amorphous InGaZnO4, In atom (bonded to 4 O and 1 H; to 5 O without the defect; 1.77 Å from the defect) at an O vacancy with one H 2.7 Å away (charge -1; as H on metal; the missing O was bonded to 1 In and 2 Zn; the metals nearest to the vacant site are Zn at 1.2 Å, Zn at 1.8 Å, In at 2.3 Å, Ga at 2.9 Å and Ga at 2.9 Å)
functional: r²SCAN
remark: not checked against measurements; a learned potential made the glass; metals trap two of the electrons, and in HSE06 such forms are almost never as stable as charge +1; without the cell's charged background, about 0.2 eV higher per unit of positive charge; with the core hole its sign may differ
initial-state In 1s core-level shift (CLS) from the mean In binding energy in the defect-free film: 0.06 eV
In 1s BE shift (initial state only, same atom, defective minus pristine): -0.06 eV

amorphous In2O3, In atom (bonded to 6 O; 2.64 Å from the defect) at interstitial H (charge +1; as a hydroxyl; nearest metals In at 2.5 Å, In at 2.6 Å, In at 2.7 Å, In at 2.8 Å and In at 3.0 Å)
functional: r²SCAN
remark: not checked against measurements; a learned potential made the glass; without the cell's charged background, about 0.2 eV higher per unit of positive charge; with the core hole its sign may differ
initial-state In 1s core-level shift (CLS) from the mean In binding energy in the defect-free film: 0.10 eV
In 1s BE shift (initial state only, same atom, defective minus pristine): 0.23 eV